First-principles data

Within transition-state theory on HSE06-D3(BJ)//r2SCAN+rVV10, the reaction O-H* + Mo(cht)(CO)3 → O-Mo(CO)3(cht·H)* (Mo(cht)(CO)3 = tricarbonyl(cycloheptatriene)molybdenum) at a full inhibitor layer of bis(dimethylamino)dimethylsilane (bound by SiMe2(NMe2)2 + H* → SiC4H12N* + C2H7N; 2.1 per nm²), less one molecule per cell, on amorphous SiO2 with 4.1 OH/nm² (lateral cell area 1.45 nm², under 10 Pa of gas) (remark: not checked against measurements; a lower path may exist; one patch of a glass that a learned potential made; the reference layer relaxed to a lower form; the slab has a lower form; with estimated vibrations) is found to have an Arrhenius parameter E_a for the rate constant from the adsorbed state at 250 °C of 1.52 eV, a log10 of the surface reaction rate constant relative to the adsorbed state, k in s⁻¹, T = 250 °C of -2.1, a log10 of the backward rate constant (s⁻¹) at 250 °C of 4.4 and a base-10 logarithm of the per-site forward rate in s⁻¹ at 250 °C, assuming no reverse reaction of -8.6.